Calculated properties

| Formula | Case | Theory | Remark | Minimum bond length from adsorbed-species molybdenum to surface silicon [Å] | Minimum bond length from adsorbed-species oxygen to surface silicon [Å] | r(Mo–Cl) within the adsorbate [Å] | Longest Mo-O bond length in the adsorbate [Å] |
|---|---|---|---|---|---|---|---|
| MoO2Cl2 on Si-terminated tetragonal MoSi2(112) with 16.9 preadsorbed Si atoms/nm² | 1.24 nm² cell | rev-vdW-DF2 | the surface itself rearranges; the layer rearranges into a lower form than its reference; the layer has a lower arrangement that the search missed | 2.62 | 1.63 | 2.37 | 1.94 |